Computed values

r2SCAN predicts that the (100) Cu2ThSi2 surface (#139) (8.2 Å film) has a mean distance to the nearest neighbour of 2.492 Å, a distance between the film's outermost nuclei of 6.289 Å and a shortest distance between two atoms of 2.329 Å.
PBEsol gives the (11-20) facet of nickel(II) metaphosphate (NiP2O6) (#162) (9.0 Å film) (remark: not the ground state) a mean distance to the nearest neighbour of 1.676 Å, a distance between the film's outermost nuclei of 8.846 Å and a shortest distance between two atoms of 1.556 Å.
LDA gives the (010) surface of CaAg (Cmcm) (5.7 Å film) (remark: doubtful) a density of states within about 0.2 eV of the Fermi level of 0.627 states/eV per atom.
SevenNet-0+D3(BJ) (machine-learned potential) gives an atomically thin sheet of Sb2STe2 (#160) (1 layer) a formation energy of -0.10 eV per atom.
HSE06@PBE predicts that an atomically thin sheet of ordered In0.5Ga0.5S (#186) (3 layers) (remark: doubtful) has an electron affinity of 4.81 eV.
r2SCAN gives the (11-20) surface of GeSi2 (P3m1) (3.9 Å film, hydrogen-capped) an electron affinity of 2.78 eV.
PBEsol gives a substitutional cadmium impurity at the magnesium site (Cd_Mg) (next to 1 S and 3 Se) in Mg3SSeTe (#156) (1 in 12) a substitution energy of 1.37 eV.
HSE06@PBE predicts that antifluorite dilithium sulfide has a calculated band gap of 4.32 eV.